| compound | space group | functional | unscreened Drude ħω_p [eV] | first (lowest) plasmon energy [eV] | −ε_1/ε_2 at 633 nm | solar absorptance α_s (opaque) [%] | visible light transmittance of a 10 nm film [%] | mean interband ε″ (800–2500 nm) |
|---|---|---|---|---|---|---|---|---|
| PtAgZn2 | Fm-3m | r2SCAN | 8.53 | 12.38 | 5.1 | 17 | 57 | 22 |